Calculations on a neutral Al interstitial in Ta6AlSiC4 (P-6m2) (48-atom cell, from the pure elements) with r²SCAN+rVV10 (remark: doubtful: it includes the strain energy of another functional's geometry) yield a formation energy of 2.85 eV.